Simulation summary

Q: What does DFT (r2SCAN) give for brownmillerite-type In₂Sr₂O₅?
A: The incompressibility is 110 GPa.

Q: What does DFT (r2SCAN) give for CuPt-ordered GaAs₀.₅P₀.₅ in R3m, #160?
A: The incompressibility is 80 GPa.

Task: estimate the r2SCAN+D4 result for As₂Se₃ in C2/m, #12.
Answer: incompressibility 26 GPa
In the lab, As2Se3 (amorphous) shows a bulk modulus of 14 GPa.

Q: What does DFT (r2SCAN) give for Ir₂NiO₆ in P321, #150?
A: The incompressibility is 242 GPa.

Task: estimate the DFT (r2SCAN) result for Al₄W in Cm, #8.
Answer: incompressibility 126 GPa

Task: estimate the DFT (r2SCAN) result for Sn₃In₂Cd₃O₁₂ in P2₁/m, #11.
Answer: incompressibility 180 GPa

Task: estimate the DFT (r2SCAN) result for Ga2SiO5 in Pnma.
Answer: incompressibility 157 GPa

Task: estimate the DFT (r2SCAN) result for ordered Ba₀.₅Ca₀.₅Mg₂N₂ in P3̄m1, #164.
Answer: incompressibility 101 GPa

Task: estimate the DFT (r2SCAN) result for TcGa₇Si₈O₂₈ in P1, #1.
Answer: incompressibility 119 GPa

Task: estimate the DFT (r2SCAN) result for TaNbBC in Cmcm.
Answer: incompressibility 288 GPa

Q: What does DFT (r2SCAN) give for PrYSiO4Te in Pbcm?
A: The incompressibility is 113 GPa.

Q: What does DFT (r2SCAN) give for BaLaPd4Ge2Si2 in P4/mmm?
A: The incompressibility is 79 GPa.